Calculated properties

ScCp3 adsorbed on Al/Sc-terminated Al3Sc(111) by detailed balance with unit sticking on optB88-vdW//rev-vdW-DF2 (remark: the same calculation in rev-vdW-DF2 missed its lab check on binding energies) -> lg(k_des/s⁻¹) at T = 200 °C 2.1, lg(k_des/s⁻¹) at T = 300 °C 4.8, lg(k_des/s⁻¹) at T = 400 °C 6.6